First-principles data

TiPdSi (10-10) surface (P-62m, #189), film 9.2 angstroms in thickness by r2SCAN+SOC → density of states within about 0.2 eV of the Fermi level 0.806 states/eV per atom
BaPt4Si4, film, in (100) orientation,, with a thickness of about 13 Å, orientation given in the ordered crystal's own axes by HISS+SOC → density of states within about 0.2 eV of the Fermi level 0.260 states/eV per atom
CaMnAsH (P4/nmm, #129) by HSE → density of states within about 0.2 eV of the Fermi level 0.251 states/eV per atom, spin polarisation near the Fermi level 15.79 %, largest spin moment on one atom 3.707 μB
RuNiSi, film, in (001) orientation,, thickness ≈ 10 Å, indices referred to the ordered cell, Co substituted for the outermost Ni by HSE → density of states within about 0.2 eV of the Fermi level 0.348 states/eV per atom, spin polarisation near the Fermi level -6.51 %, largest spin moment on one atom 2.002 μB
Nb8Pd (0 0 1) surface (Fmmm, #69), film 13.7 angstroms in thickness by r2SCAN+SOC → density of states within about 0.2 eV of the Fermi level 1.095 states/eV per atom
Ca2Pd3 (Cmce), (110) surface, 7.0 Å film by r²SCAN → density of states within about 0.2 eV of the Fermi level 0.382 states/eV per atom
Fe3Ga2, film, in (10-11) orientation,, ca. 8 Å thick, outermost iron exchanged for molybdenum by GGA-PBEsol → density of states within about 0.2 eV of the Fermi level 0.900 states/eV per atom, spin polarisation near the Fermi level 6.13 %, largest spin moment on one atom 1.908 μB
BaAuGa2 (0 0 1) surface (Cmcm, #63), film 7.2 angstroms in thickness by r²SCAN → density of states within about 0.2 eV of the Fermi level 0.498 states/eV per atom
TaMo3C2N2 (11-20) surface (P-6m2, #187), film 5.8 angstroms in thickness by r2SCAN+SOC → density of states within about 0.2 eV of the Fermi level 0.601 states/eV per atom
Hf8Al (I4/mmm), (001) surface, 6.4 Å film by MS-PBEl → density of states within about 0.2 eV of the Fermi level 1.067 states/eV per atom
Lu3Ru2Ge3 (1 1 0) surface (Cmcm, #63), film 7.8 angstroms in thickness by r2SCAN+SOC → density of states within about 0.2 eV of the Fermi level 0.576 states/eV per atom
LaYAgZn (P4mm, #99) by r²SCAN → density of states within about 0.2 eV of the Fermi level 0.858 states/eV per atom, mean Fermi velocity 3.043 10⁵ m/s